Computed values

Crystal & Symmetry & Case & Functional & Density of states N(E) averaged over approximately E_F ± 0.4 eV [states/eV per atom] \\
\hline
FeRuLaP2 & I-4m2 & La-site Hf (Hf_La), 1 in 5 & r2SCAN+SOC & 0.496 \\
MoIr6Rh & P-6m2 & neutral Rh-on-Ir antisite (site 2 of 2), 24-atom cell & GGA-PBEsol & 0.990 \\